First-principles data

When the etch step (*Si)(*SiF)SiF2 + HCl(g) → (*Si)SiClF2 + *SiHF (HCl breaking the Si-Si chain bond; once the site has reacted with 1 F2) on Si(110), with one F on each top Si atom (1.25 nm² cell) is calculated with RPBE//r2SCAN+rVV10 (remark: r2SCAN+rVV10 missed its lab check on barriers), the forward barrier from the adsorbed state is 1.76 eV, the ETS (relative to separated reactants) is 1.85 eV, the reverse barrier height is 1.32 eV and the overall Ea (max. rise from any state to a later state) is 1.85 eV. When the etch step (*NH)SiF3 + HCl(g) → *NH2 + SiClF3(g) (HCl breaking the last Si-N back bond) on α-cristobalite SiO2(101) at a single-silanol coverage of 4.9 groups/nm² (A_cell = 1.63 nm²) is calculated with r2SCAN+rVV10 (remark: this method missed its lab check on barriers; a higher saddle may lie on the way; the reference surface relaxed to a lower form; the saddle covers only a later part of the step), the forward barrier from the adsorbed state is 0.24 eV, the ETS (relative to separated reactants) is -0.21 eV and the overall energy barrier (largest increase from any state to a subsequent one, including desorption) is 0.45 eV.